| Formula | Space group | System | Method | Remark | Result |
|---|---|---|---|---|---|
| LiZnPO$_4$ | No. 82 | -0.5% uniaxial strain along [100] | optB88-vdW+U | - | E$_{strain}$ 0.076 meV per atom; axial stress under uniaxial loading (tensile positive) -0.277 GPa |
| WZ InP | - | -0.8% uniaxial strain along [11-20] | DFT-PBEsol | - | E$_{strain}$ 0.449 meV per atom; axial stress under uniaxial loading (tensile positive) -0.710 GPa |
| YHOSe | No. 11 | -3% biaxial strain in the (001) plane | MACE-MPA-0+D3(BJ) (machine-learned potential) | - | E$_{strain}$ 12.67 meV per atom; avg. in-plane stress (+ = tension) -4.130 GPa |
| hcp Al | No. 194 | +1.6% uniaxial strain along [0001] | DFT-HSE06 | doubtful | E$_{strain}$ 1.952 meV per atom |
| InAl$_3$SbAs$_3$ | No. 156 | +1.5% biaxial strain in the (10-10) plane | DFT-r2SCAN | - | E$_{strain}$ 4.790 meV per atom; avg. in-plane stress (+ = tension) 1.950 GPa |
| Mg$_2$Cd$_3$S$_3$Te$_2$ | No. 160 | +1.6% uniaxial strain along [11-20] | PET-OMat-S+D3(BJ) (machine-learned potential) | - | E$_{strain}$ 0.848 meV per atom; axial stress under uniaxial loading (tensile positive) 0.626 GPa |
| InS | No. 166 | -3% biaxial strain in the (0001) plane, other dimensions held | PET-OMAD-S+D3(BJ) (machine-learned potential) | - | E$_{strain}$ 16.63 meV per atom; avg. in-plane stress (+ = tension) -3.926 GPa |
| CaPb2SnTe4 | P2/m | +2.4% uniaxial strain along [001], other dimensions held | WC | - | E$_{strain}$ 4.254 meV per atom; axial stress under uniaxial loading (tensile positive) 1.715 GPa |
| CdHgS$_2$ | No. 122 | +0.5% biaxial strain in the (100) plane | DFT-PBEsol | - | E$_{strain}$ 0.176 meV per atom; avg. in-plane stress (+ = tension) 0.225 GPa |
| β-cristobalite SiO$_2$ | No. 122 | +1.6% biaxial strain in the (001) plane, other dimensions held | DFT-r2SCAN | - | E$_{strain}$ 0.725 meV per atom; avg. in-plane stress (+ = tension) 0.745 GPa |
| SnGeO$_2$ | No. 99 | -4.5% biaxial strain in the (001) plane, other dimensions held | rVV10 | - | E$_{strain}$ 46.10 meV per atom; avg. in-plane stress (+ = tension) -10.64 GPa |
| Y2C3N6 | C2/m | +2.4% biaxial strain in the (001) plane | PET-OMat-S (machine-learned potential) | - | E$_{strain}$ 6.772 meV per atom; avg. in-plane stress (+ = tension) 3.427 GPa |
| rutile GeO$_2$ | - | +6.75% shear strain between [001] and [110] | DFT-r2SCAN | - | E$_{strain}$ 21.02 meV per atom; stress in shear 10.73 GPa |
| InGa$_3$P$_2$Sb$_2$ | No. 160 | +1.5% shear strain between [11-20] and [1-100] | DFT-r2SCAN | - | E$_{strain}$ 0.592 meV per atom; stress in shear 0.506 GPa |
| akimotoite (MgSiO$_3$) | No. 148 | +4.5% shear strain between [11-20] and [0001] | r2SCAN+D3(BJ) | - | E$_{strain}$ 6.315 meV per atom; stress in shear 5.183 GPa |
| Al$_3$GaC$_2$O$_2$ | No. 42 | -0.8% uniaxial strain along [010] | DFT-PBEsol | - | E$_{strain}$ 0.495 meV per atom; axial stress under uniaxial loading (tensile positive) -1.741 GPa |
| Cd$_3$In$_2$GaP$_3$Se$_3$ | No. 8 | -0.8% biaxial strain in the (010) plane | PET-OMat-S (machine-learned potential) | - | E$_{strain}$ 1.048 meV per atom; avg. in-plane stress (+ = tension) -0.803 GPa |
| Al$_3$P$_2$As | No. 44 | +1.5% biaxial strain in the (100) plane | GFN1-xTB (tight binding) | - | E$_{strain}$ 4.080 meV per atom; avg. in-plane stress (+ = tension) 1.995 GPa |
| B$_2$NP | No. 115 | +1.5% biaxial strain in the (110) plane | mBEEF | - | E$_{strain}$ 6.300 meV per atom; avg. in-plane stress (+ = tension) 8.223 GPa |
| ScInZnSe$_3$ | No. 63 | +1% biaxial strain in the (010) plane | PET-OMAD-S (machine-learned potential) | - | E$_{strain}$ 1.201 meV per atom; avg. in-plane stress (+ = tension) 0.806 GPa |
| RbSiH$_2$ | No. 5 | +2% biaxial strain in the (100) plane | r2SCAN+D3(BJ)-ATM | - | E$_{strain}$ 1.160 meV per atom; avg. in-plane stress (+ = tension) 0.388 GPa |
| AlB2-type YSi$_2$ | - | +3.6% uniaxial strain along [1-100], other dimensions held | DFT (LDA) | doubtful | E$_{strain}$ 6.706 meV per atom |
| GeSi$_{10}$C | No. 156 | -1% biaxial strain in the (0001) plane | MACE-MPA-0 (machine-learned potential) | - | E$_{strain}$ 2.073 meV per atom; avg. in-plane stress (+ = tension) -1.748 GPa |
| GaAlB2N4 | Cm | -2.4% biaxial strain in the (100) plane | TM | doubtful: the cell isn't fully relaxed | E$_{strain}$ 19.18 meV per atom; avg. in-plane stress (+ = tension) -15.95 GPa |
| Sn$_2$S$_3$Se | No. 46 | -1% biaxial strain in the (001) plane | DFT (LDA) | - | E$_{strain}$ 1.436 meV per atom; avg. in-plane stress (+ = tension) -1.006 GPa |
| GeSi$_7$ | No. 115 | -1.5% uniaxial strain along [001] | DFT-r2SCAN | - | E$_{strain}$ 1.896 meV per atom; axial stress under uniaxial loading (tensile positive) -1.935 GPa |
| Mg$_2$C$_3$ | No. 12 | +3% biaxial strain in the (100) plane | DFT-r2SCAN | - | E$_{strain}$ 7.884 meV per atom; avg. in-plane stress (+ = tension) 3.662 GPa |
| BaAsF | No. 63 | -1% biaxial strain in the (001) plane | r2SCAN+SOC | - | E$_{strain}$ 1.627 meV per atom; avg. in-plane stress (+ = tension) -1.089 GPa |
| MgZnO$_2$ | No. 129 | +1.5% uniaxial strain along [100] | rigid-ion Morse (force field) | - | E$_{strain}$ 1.705 meV per atom; axial stress under uniaxial loading (tensile positive) 3.876 GPa |
| WO$_3$ | No. 14 | +3.6% shear strain between [001] and [010] | DFT-r2SCAN | - | E$_{strain}$ 2.791 meV per atom; stress in shear 1.798 GPa |
| La2O2Se | I4/mmm | -1% biaxial strain in the (001) plane | DFT-r2SCAN | - | E$_{strain}$ 2.587 meV per atom; avg. in-plane stress (+ = tension) -1.932 GPa |
| AlBAs$_2$ | No. 160 | -1% uniaxial strain along [1-100] | DFT-PBEsol | - | E$_{strain}$ 0.866 meV per atom; axial stress under uniaxial loading (tensile positive) -1.512 GPa |